Simulation summary

compound & system & functional & remark & Maxwellian-averaged ionization rate coefficient at an electron temperature of 2 eV [m³/s] & Maxwellian-averaged ionization rate coefficient at an electron temperature of 3 eV [m³/s] & Maxwellian-averaged ionization rate coefficient at an electron temperature of 5 eV [m³/s] & Maxwellian-averaged ionization rate coefficient at an electron temperature of 10 eV [m³/s] \\
\hline
gaseous La(NMe2)3 & name: tris(dimethylamido)lanthanum & binary-encounter-Bethe (BEB) theory on G0W0 levels//ωB97X-D3(BJ) & not checked against measurements & 2.1e-15 & 1.2e-14 & 5.9e-14 & 2.6e-13 \\
gaseous Ta(SH)2 & name: bis(sulfanyl)tantalum & binary-encounter-Bethe (BEB) theory on G0W0 levels//ωB97X-D3(BJ) & not checked against measurements; a ground state's spin is unsure & 1.3e-15 & 7.4e-15 & 3.5e-14 & 1.4e-13 \\
gaseous BH2(NEt2) & name: (diethylamino)borane & binary-encounter-Bethe (BEB) theory on G0W0 levels//ωB97X-D3(BJ) & not checked against measurements & 2.8e-16 & 2.6e-15 & 1.9e-14 & 1.1e-13 \\
gaseous AlF & name: aluminium monofluoride & binary-encounter-Bethe (BEB) theory on G0W0 levels//ωB97X-D3(BJ) & not checked against measurements & 2.1e-16 & 1.5e-15 & 8e-15 & 3.5e-14 \\